{"compound": "HgCu4P2", "space_group": "C2/m", "method": "PET-OMAD-S (machine-learned potential)", "volume [Å³/atom]": 17}
{"compound": "Mg₅STe₄", "space_group": "I4̄m2", "method": "HSE06 hybrid DFT", "volume [Å³/atom]": 31}